At the LC-ωPBE level, rhombohedral Mg8N4H3F (R-3m, No. 166) shows a calculated energy gap of 6.76 eV.